r²SCAN+rVV10, from the optical spectrum predicts that trigonal BiHgAs in P3m1 has a ħω_p (Drude) of 4.72 eV.

r²SCAN, from the optical spectrum gives monoclinic Ti3CrTe6 in C2/m (wavelength: 633, thickness: 10) a ħω_p (Drude) of 1.13 eV.

r²SCAN, from the optical spectrum gives rhombohedral NiFe4 in R-3m a ħω_p (Drude) of 6.80 eV.

r²SCAN+rVV10, from the optical spectrum predicts that monoclinic Pd3Re in C2/m has a ħω_p (Drude) of 3.87 eV.

r²SCAN+rVV10, from the optical spectrum predicts that GaTa4Te4Se4 in F-43m has a ħω_p (Drude) of 0.62 eV.

r²SCAN, from the optical spectrum predicts that monoclinic Ni2HfB2 in C2/c has a ħω_p (Drude) of 2.99 eV.

r²SCAN+rVV10, from the optical spectrum gives rhombohedral InSb2Te4 in R-3m (wavelength: 350, thickness: 10) a ħω_p (Drude) of 2.90 eV.

r²SCAN, from the optical spectrum gives La5S7 in C2/m a ħω_p (Drude) of 1.83 eV.